Computed values

Within HSE06@PBE, rhombohedral SnSb2O6 (R3) (under uniaxial strain of +1.5% in the [11-20] direction, other dimensions fixed) is found to have a computed smallest direct gap of 3.068 eV. Within PBE, zinc-blende FeN (F-43m) (remark: doubtful) is found to have a lattice constant a of 4.250 Å, a density of 6.044 g/cm³, a mean distance to the nearest neighbour of 1.840 Å, a shortest distance from Fe to its first shell of neighbours of 1.840 Å and a longest distance from Fe to its first shell of neighbours of 1.840 Å. In experiments on it, a = 4.307 Å (zincblende). Within PBEsol, ferroelectric NbLiO3 (R3c) is found to have a density of 4.673 g/cm³, a mean distance to the nearest neighbour of 1.917 Å, a lattice constant a of 5.133 Å, a lattice constant c of 13.81 Å and a shortest distance from Nb to another atom of 1.884 Å. When it is measured, the density is 4.65 g/cm³ (single crystal, 298 K) and a = 5.148, c = 13.863 Å (hexagonal axes). orthorhombic LuLaO3 was studied in PBE, where its volume equals 14.7 Å³/atom. Within optB88-vdW, trigonal TiSTe (P-3m1) is found to have a volume of 24.5 Å³/atom. Within mBJ, tetragonal HfAl2SrO6 (I-42m) is found to have a hole mass (harmonic mean over directions) of 1.181 m_e. Within PBEsol, cubic BiAuIn2 (F-43m) (using the Li2AuBi cell parameters) is found to have a computed band gap of 0.00 eV. Ti2Sn2S5Te3 (Pm) (+1.2% biaxial strain in the (001) plane) was studied in PBE+D3(BJ), where its volume equals 24.1 Å³/atom. Within PBE, trigonal Cd2MgS2Se (P3m1) is found to have a computed band gap of 1.13 eV. trigonal PdCoFe (P3m1) (ε_[0001] = +2%, uniaxial) was studied in MACE-MPA-0 (machine-learned potential), where its energy relative to the unstrained cell equals 3.965 meV/atom and its uniaxial stress, positive in tension equals 4.772 GPa. Within PBE, hexagonal Al2ScP3 (P-6m2) is found to have a volume of 17.2 Å³/atom. Within LDA, KO3Cl (Pnma) (+6.75% shear strain between [001] and [100]) (remark: doubtful) is found to have a hole mass (harmonic mean over directions) of 7.664 m_e.